Simulation summary

Compound, Space group, Method, B_0 [GPa]
CaNi4AsP2, P4/mmm, PET-OMat-S (machine-learned potential), 125
cadmium aluminate, P-42m, DFT (PBEsol), 109
CdHgZn2Se4, Cm, PET-OMat-S (machine-learned potential), 48
MnIn2, P4/mmm, PET-OMat-S (machine-learned potential), 135
Ni6Au3Zn2Cu, C2/m, PET-OMat-S (machine-learned potential), 161
V3Mo5, Im-3m, DFT (PBEsol), 254
Cu3PtCd8, Pm-3m, hybrid DFT (HSE06), 62
Ag5InSb, P4/mmm, DFT (PBEsol), 84
Mg2ZnI6, C2/m, PET-OMat-S+D3(BJ) (machine-learned potential), 18
BaAu2AgZn2, P-3m1, MACE-MPA-0 (machine-learned potential), 49
YRuP, P-62m, PET-OMat-S (machine-learned potential), 136
NaAlVO4, I-4, MACE-MPA-0 (machine-learned potential), 44
V2InN, P63/mmc, MACE-MPA-0 (machine-learned potential), 111
GeHfO3, R3m, DFT (PBEsol), 125
Cs3RbTe4, Pm, DFT (PBEsol), 14
NiInSn, I4/mmm, DFT (PBEsol), 88
Hf2V2CN3, Cmmm, DFT (PBEsol), 273
Ba2ScSnO6, Fm-3m, PET-OMAD-S (machine-learned potential), 133
ordered W0.5Mo0.5Si, P4mm, DFT (PBEsol), 245
Y2SiSe, P4/mmm, DFT (PBEsol), 79
TaW2MoP4, Pmm2, PET-MAD-S 1.6 (machine-learned potential), 214
LaCu5, F-43m, SOGGA, 117
RbNa2CuO2, Pnnm, DFT (PBEsol), 35
NaLiIn2Te4, I-4, DFT (PBEsol), 24